the reaction CH3OH* → CH3O* + H* on Ru(0001) precovered with 11.8 O per nm² (1.02 nm² cell) was studied in RPBE//rev-vdW-DF2, where its forward activation barrier from the adsorbed reactant equals 1.40 eV, its Ea,rev (from separately adsorbed products) equals 0.76 eV, its ETS − E(gas-phase reactant) equals 1.42 eV and its change in transition-state energy from the clean surface, with both energies relative to the gas equals 0.70 eV.
H2O(ads) → OH(ads) + H(ads) on Mo(321) at a N(CH3)2 precoverage of 3.6 nm⁻² (supercell area of 1.11 nm²) was studied in optB88-vdW//rev-vdW-DF2 (remark: the same calculation in rev-vdW-DF2 missed its lab check on clean surfaces' barriers), where its forward activation barrier from the adsorbed reactant equals 0.32 eV, its Ea,rev (from separately adsorbed products) equals 2.15 eV and its change in transition-state energy from the clean surface, with both energies relative to the gas equals 0.25 eV.
the step CH3OH* → CH2OH* + H* on hfac-precovered Ir(111) (1.9 hfac/nm²) (1.61 nm² cell, hfac: hexafluoroacetylacetonate) was studied in RPBE//rev-vdW-DF2 (remark: the reactant is unbound in this method, so this means little), where its forward activation barrier from the adsorbed reactant equals 0.97 eV.
the reaction Ru(Me-amd)2(CO)2* → Ru(CH3NC(CH3)NCH2)(Me-amd)(CO)2* + H* on Al-terminated RuAl(100) precovered with 22.3 Ru per nm² (1.61 nm² cell, Me-amd: N,N'-dimethylacetamidinate) was studied in RPBE//rev-vdW-DF2 (remark: an adsorbed state may be short-lived; the search may have missed a lower arrangement of the layer), where its forward activation barrier from the adsorbed reactant equals 0.28 eV.